{"formula": "monoclinic GeSi2N4", "sg": "P21/m", "xc": "MACE-MPA-0 (machine-learned potential)", "formation energy per atom [eV atom⁻¹]": -0.8}
{"formula": "Co2Ag", "sg": "P-3m1", "xc": "PBE", "net spin moment [μB/atom]": 1.1}